- HCl on beta-Si3N4 (0001) having 6.0 NH2/nm² plus 6.0 NH/nm², 0.67 intact molecules per nm²: rev-vdW-DF2//r²SCAN+rVV10 (remark: not checked against measurements; at best metastable, as a reacted form is lower in r2SCAN+rVV10) adsorption energy (negative if bound) -0.13 eV
- AlCl3 over W(110) half covered by a (2×1) O adlayer in threefold hollows, 0.88 intact molecules per nm²: vdW-DF2 (remark: not checked against measurements; counts from the monomer, though the vapour can be largely dimers; at best metastable, as a reacted form is lower in r2SCAN+rVV10) adsorption energy (negative if bound) -1.42 eV